First-principles data

## hexagonal SnNaP [P6_3mc]
DFT-r2SCAN results
calculated Kane energy of the transition across the least direct gap: 2.48 eV

## orthorhombic GaTeI [Pmn2_1]
r2SCAN+rVV10 results
calculated Kane energy of the transition across the least direct gap: 2.26 eV

## LuWSe2Br3 [P-3]
r2SCAN+rVV10 results
calculated Kane energy of the transition across the least direct gap: 2.98 eV

## orthorhombic AlPSe4 [I222]
r2SCAN+rVV10 results
calculated Kane energy of the transition across the least direct gap: 0.01 eV

## KTaMoO6 [Cmm2]
DFT-r2SCAN results
calculated Kane energy of the transition across the least direct gap: 0.02 eV

## orthorhombic Nb2Ti3ZnO12 [Cmmm]
DFT-r2SCAN results
calculated Kane energy of the transition across the least direct gap: 0.00 eV

## orthorhombic HfCuKS3 [Cmcm], gap: HSE06, wavelength: 589, thickness: 500
DFT-r2SCAN results
calculated Kane energy of the transition across the least direct gap: 0.12 eV

## CuWO2(AsO4) [Pnma]
DFT-r2SCAN results
calculated Kane energy of the transition across the least direct gap: 0.01 eV

## tetragonal ZnLaSbO [P4/nmm]
DFT-r2SCAN results
calculated Kane energy of the transition across the least direct gap: 0.00 eV
calculated height of the onset of absorption above the band gap: 1.47 eV

## orthorhombic SbIF2 [Amm2]
DFT-r2SCAN results
calculated Kane energy of the transition across the least direct gap: 9.96 eV

## trigonal SnGaBaH [P3m1]
DFT-r2SCAN results
calculated Kane energy of the transition across the least direct gap: 12.95 eV

## AgGeF5 [I-4]
r2SCAN+rVV10 results
calculated Kane energy of the transition across the least direct gap: 0.05 eV

## monoclinic Sn3SeS2 [P2_1/c], gap: HSE06, wavelength: 1550, thickness: 500
DFT-r2SCAN results
calculated Kane energy of the transition across the least direct gap: 0.12 eV

## orthorhombic Cd3SrO4 [Cmmm]
DFT-r2SCAN results
calculated Kane energy of the transition across the least direct gap: 0.00 eV
calculated height of the onset of absorption above the band gap: 0.82 eV

## orthorhombic ScAgS2 [Pnma]
DFT-r2SCAN results
calculated Kane energy of the transition across the least direct gap: 0.10 eV

## beta-indium(II) selenide
r2SCAN+rVV10 results
calculated Kane energy of the transition across the least direct gap: 3.17 eV
calculated height of the onset of absorption above the band gap: 0.20 eV